Simulation summary

Calculations on CoSi2-contacted silicon with a type-B interface and 1/3 P occupancy of plane 0 at a doping level of 2×10²⁰/cm³ with PBE yield a W_sep of 2.44 J/m2. Calculations on TiC-gated stack of 2.1-nm-thick HfO2 on 0.7-nm-thick SiO2 whose oxygen plane lacks 3 of its atoms, whose contact plane lacks 4 and whose second plane hosts 3 N and 1 O with PBEsol rigid separation yield a W_sep of 10.9 J/m2. With PBE, we obtain for TiN on 2.1 nm HfO2 and 0.7 nm SiO2, oxygen plane with 3 vacant, contact plane with 4 vacant, second plane with 2 C a W_sep of 9.07 J/m2. Calculations on the Σ5(310) symmetric tilt grain boundary of Cu with segregated O and Y with PBE yield a W_sep of 1.13 J/m2, a solute segregation energy of -2.54 eV per solute, a grain-boundary embrittlement energy E_emb of 0.813 eV per solute and an E_seg of the least bound solute of -2.91 eV. With PBE, we obtain for TaC/HfO2/SiO2 (t_HfO2 = 2.5 nm, t_SiO2 = 0.5 nm, O plane with 3 N, contact plane with 4 Mo) a W_sep of 5.95 J/m2. With PBEsol rigid separation, we obtain for HfN on a 2.4 nm/0.5 nm HfO2/SiO2 gate dielectric (2 N in the O plane) a W_sep of 6.14 J/m2. Calculations on MoC on 2.2 nm HfO2 and 1 nm SiO2, cap plane with 2 Y, contact plane with 2 Hf and 2 Ta with PBE yield a W_sep of 5.35 J/m2. Calculations on the ruthenium Σ7(21-30) grain boundary co-doped with boron and niobium with VASP (PBEsol) yield a W_sep of 5.75 J/m2, a solute segregation energy of -1.79 eV per solute and a grain-boundary embrittlement energy E_emb of -0.011 eV per solute. With our DFT code (PBE), we obtain for Ti Σ7(21-30) with Ni a W_sep of 3.34 J/m2, a solute segregation energy of -0.911 eV per solute and an E_seg of the least bound solute of -0.911 eV. With PBEsol, we obtain for scandium-first Zr3Si5 on silicon doped at 3 × 10²⁰ per cm³ (1/3 aluminum in atomic layer 1) a W_sep of 2.76 J/m2. With PBEsol rigid separation, we obtain for the NbN/HfO2/SiO2 structure (t_HfO2 = 1.4 nm, t_SiO2 = 0.7 nm) containing 1 cap-plane Sc, 3 O-plane N, 4 contact-plane W and 4 second-plane C atoms a W_sep of 7.64 J/m2. Calculations on the Sc3Si5–Si junction (Al fraction 2/3 in atomic layer 1, doping density N = 3 × 10²⁰ cm⁻³) with our DFT code (PBE) yield a W_sep of 2.62 J/m2, a depth of the Fermi level in the slab's own bands of 0.00 eV, a log10 of the n-type specific contact resistivity of -8.94 Ω cm² and a log₁₀(p-type contact resistivity ρc) of -9.03 Ω cm². Calculations on the La–InP(110) junction with 3 ML of MgS inserted at the interface with PBEsol yield a W_sep of 1.21 J/m2. With our DFT code (LDA), we obtain for the NiSi2–Si junction (type B, doping density N = 3 × 10²⁰ cm⁻³) a W_sep of 2.77 J/m2, a depth of the Fermi level in the slab's own bands of 0.00 eV, a log10 of the n-type specific contact resistivity of -8.89 Ω cm² and a log₁₀(p-type contact resistivity ρc) of -9.16 Ω cm². Calculations on WC on 2.8 nm HfO2 and 0.4 nm SiO2 with PBEsol yield a W_sep of 2.21 J/m2. With our DFT code (PBE), we obtain for Cu Σ11(113) with Zr a W_sep of 2.91 J/m2, a solute segregation energy of -0.568 eV per solute, a grain-boundary embrittlement energy E_emb of -0.194 eV per solute and an E_seg of the least bound solute of -0.568 eV.